Computed values

formula, system, functional, remark, result
"octafluorocyclobutane adsorbed on θ-TaN(0001), with a full layer of NH in the places of the next N", "coverage 1.12 per nm², intact", r2SCAN+rVV10, an idealized termination, net Bader charge of the adsorbate -0.04 e; adsorption-induced work function change -0.04 eV
an N dangling bond (backed by two Si and one Ga) near the interface of Si3N4 on the polar faces of Al0.25Ga0.75N, "1.4 Å into the amorphous Si3N4 from interface 1, the metal face, (0001), of Al0.25Ga0.75N against Si3N4, total charge 0, reaction: N-H → bare N + H on a nearby anion", RPBE, one path at one site in one model; a route with other bond changes is lower; not checked against measurements, forward activation energy 1.14 eV; reverse energy barrier 0.18 eV
an intermediate of the gas-phase oxidative addition RhCl(PF3) + SiHCl3 → RhH(SiCl3)Cl(PF3), "triplet, with both the old and the new bonds", ωB97X-D3(BJ), -, entropy relative to the separated reactants at 298 K and 1 bar -157.2 J/(mol K); r(Rh–Cl) for the extra bond linking the two reactants 2.67 Å; Mayer bond order (MBO) of the additional Rh–Cl bond linking the reactants 0.34; overall charge on the first reactant's atoms by Hirshfeld (stockholder) partitioning -0.09 e; net spin population on the first reactant fragment 1.79
single-layer H-WTe2 atop a polar single layer of α-In2Se3-structured Ga2S3, "1×1 on 1×1 cells, the polar layer strained to fit, the polar layer's dipole away from H-WTe2, which lies on its sixfold side", optB86b-vdW, "not checked against measurements; rough, as the gap is nearly or fully closed", valence band offset (H-WTe2's edge minus the polar layer's) 1.634 eV; valence band edge of H-WTe2 relative to the vacuum below the polar layer -3.690 eV; conduction band offset (H-WTe2's edge minus the polar layer's) 1.044 eV; conduction band edge of H-WTe2 relative to the vacuum below the polar layer -2.524 eV
H_i in a-In-W-Zn-O (In:W:Zn = 3:1:2), "charge -1, as a hydroxyl whose O is bonded to Zn at 2.03 Å, Zn at 2.05 Å, In at 2.43 Å, with the next O 2.55 Å from H", DFT-r2SCAN, a learned potential made the glass; this method's wavenumbers just missed their lab check, harmonic O–H stretch wavenumber 3670 cm^-1; d_O-H 0.971 Å; Bader charge on H 0.58 e
amorphous Ga-Zn-O with Ga:Zn = 1:5, "Zn atom (with a share of the trapped electrons; neighbours O at 1.94, 2.02 and 2.06 Å; nearest metal Zn at 2.38 Å; 2.4 Å from the defect) at interstitial H (charge -1; as a hydroxyl; nearest metals Zn at 2.3 Å, Zn at 2.3 Å, Zn at 2.4 Å, Zn at 2.4 Å and Zn at 2.5 Å)", DFT-r2SCAN, "a learned potential made the glass; it may ionize in a larger cell; metals trap two of the electrons, and in HSE06 such forms are almost never as stable as charge +1; includes a lasting rearrangement of the glass", increase in s-electron count within the atomic sphere relative to the same atom without the defect 0.07
hydroxylated (111)-oriented slab of bixbyite In2O3 with 3.4 bridged OH groups per nm², "surface O atom (bonded to H and In, and to Hf of the adsorbate; 0.5 Å above the adsorbate-free surface's top heavy atom) beside reacted Hf(NEtMe)4 (turned into C12H33HfN4 (with H from the slab, on O)), coverage 0.56 per nm²", PBEsol ΔSCF on r2SCAN+rVV10 geometries, "its lab check passed, but had no case like this; other products may be lower", "O 1s binding energy (referenced to the vacuum level of the adsorbate-free surface, calibrated to one measured line) 535.83 eV; O 1s binding energy shift relative to the substrate peak 1.78 eV"
Si(001) with an overlayer of Si4O5N2, O atom (bonded to 2 Si at 1.64 to 1.65 Å with an angle of 153°; 2.5 Å from the defect's centre; 4.4 Å into the amorphous Si4O5N2 from the other interface) at a Si dangling bond (backed by two N and one O) with added OH (charge 0; 4.2 Å into the amorphous Si4O5N2 from the interface) in a stack, PBEsol ΔSCF on HSE06 geometries, atoms' shifts narrowly missed their lab check; one small model of the interface, core-level shift (CLS) of O 1s from its mean binding energy inside the pristine (defect-free) amorphous Si4O5N2 0.36 eV; initial-state O 1s CLS vs. the mean line of the defect-free a-Si4O5N2 interior 0.40 eV; screening contribution to the O 1s binding-energy shift with respect to the average inside the a-Si4O5N2 without the defect -0.04 eV